DFT results

Calculations on hexagonal B4ScTa (space group P6/mmm) with PBEsol yield a volume of 9 Å³/atom.